First-principles data

Eu5In2Sb6 in Pbam, 121Sb Mössbauer spectrum
functional: r²SCAN+rVV10
site-averaged isomer shift δIS (rel. to InSb): 0.52 mm/s

VClF in C2/m
functional: r²SCAN+U+rVV10
energy above the convex hull: 69 meV per atom
ρ_calc: 3.45 g cm⁻³

α-Li₂MnSnS₄
functional: r2SCAN
VB1–VB2 splitting in the spin channel of the VBM: 0.00 eV

cubic Laves phase LuAl₂
functional: r2SCAN
interband contribution to ε2 at 3 eV: 14
interband contribution to ε2 at 5 eV: 7.8

CaIn₂P₂ in R3̄m
functional: r²SCAN+rVV10
compression modulus: 62 GPa

RbLiCoI4 in P21/m
functional: r²SCAN+U+rVV10
ΔHf: -0.98 eV atom⁻¹

Rb₂SrTa₂O₇ in I4/mmm
functional: r2SCAN
NN Ta–O separation: 1.85 Å
NN Sr–O separation: 2.76 Å
NN Rb–O separation: 2.86 Å

BaEuInNbO6 in F-43m
functional: r2SCAN
magnetic moment on the europium atom: 6.87 Bohr magnetons